compound	method	remark	result
reaction Mo(CH2CHCH2)Cp(CO)* → Mo(CH2CHCH2)(Cp)* + CO* on Mo(111)	RPBE//rev-vdW-DF2	the top lies below the separated reactants or products	activation barrier from the adsorbed reactant -0.01 eV
reaction Ru(C2H5)Cp(CO)2* → Ru(C2H5)(CO)2* + (Cp)* on Ru(0001)	optB88-vdW//rev-vdW-DF2	the same calculation in rev-vdW-DF2 missed its lab check; DFT didn't follow the whole path	activation barrier from the adsorbed reactant 0.54 eV; energy of the transition state relative to the gas-phase reactant -2.11 eV